Calculated properties

Calculations on a two-dimensional crystal of aluminum monosulfide with optB88-vdW yield a lowest optical phonon frequency at Γ (imaginary shown as negative) of 84.98 cm-1. Calculations on CdHgSe2 (P-4m2) with DFT (r2SCAN) yield a lowest optical phonon frequency at Γ (imaginary shown as negative) of 23.87 cm-1. Calculations on Sc6AlN7 (C2/m) with SevenNet-0 (machine-learned potential) yield a lowest optical phonon frequency at Γ (imaginary shown as negative) of 126.9 cm-1. With revPBE, we obtain for CuAu-type InGaAs2 ((001) in-plane biaxial strain of +1.5%, no out-of-plane cell relaxation) a lowest optical phonon frequency at Γ (imaginary shown as negative) of 62.84 cm-1. Calculations on InScAl2O6 (P2_1/c) ((001)-plane biaxial strain: +0.5%) with PET-MAD-S 1.6 (machine-learned potential) yield a lowest optical phonon frequency at Γ (imaginary shown as negative) of -89.37 cm-1. Calculations on cubic cesium lead bromide (+2% uniaxial strain parallel to [110]) with CHGNet 0.3.0 (machine-learned potential) yield a lowest optical phonon frequency at Γ (imaginary shown as negative) of -27.84 cm-1. With DFT (PBE), we obtain for Li2TaNbO6 (C2) a lowest optical phonon frequency at Γ (imaginary shown as negative) of 71.20 cm-1. Calculations on Y2InN3 (P-3m1) with DFT (r2SCAN) yield a lowest optical phonon frequency at Γ (imaginary shown as negative) of 96.37 cm-1.